Crystal & Symmetry & Theory & Electronic density of states near the Fermi level (within about 0.2 eV) [states/eV per atom] \\
\hline
Zr$_3$Ga & P6$_3$/mmc, No. 194 & DFT (LDA) & 0.853 \\